Calculated properties

Task: estimate the DFT (LDA) result for Ba2InBiO6 (#123) (P4/mmm configuration, 33% heteroatomic pairs) (remark: doubtful: it includes the strain energy of another functional's geometry).
Answer: energy relative to the ordered Fm-3m structure 28.95 meV/atom

Task: estimate the GAM result for Ir2ZnAl (#131).
Answer: energy relative to the ordered Fm-3m structure 4.650 meV/atom

Q: What does PET-OMat-S (machine-learned potential) give for Na2ScRuO6 (#123) (P4/mmm configuration, 67% heteroatomic pairs)?
A: The energy relative to the ordered Fm-3m structure is 60.75 meV/atom.

Task: estimate the DFT-PBEsol result for HgSnBi2 (#131) (remark: doubtful).
Answer: energy relative to the ordered Fm-3m structure -1.726 meV/atom